DFT results

Pd3 Te2 (Cmcm, #63), (100) slab, 5.8 Å film
functional: hybrid DFT (HSE06)
remark: doubtful: it includes the strain energy of another functional's geometry
specific surface energy: 0.52 J m-2

Al1 Cd1 Cu1 S3 (Cm, #8), (010) slab, 5.7 Å film
functional: hybrid DFT (HSE06)
calculated energy band gap: 2.28 eV

Ag2CdSiS4 (Pmn21), Pb substituting for Ag, 1 in 8
functional: DFT (r2SCAN)
substitution energy E_sub: 1.22 eV

C2 Ga1 In1 Nb4 (P-6m2, #187), neutral v_In defect, 32-atom cell, from the pure elements
functional: rev-vdW-DF2
remark: doubtful: it includes the strain energy of another functional's geometry
defect formation energy: 2.23 eV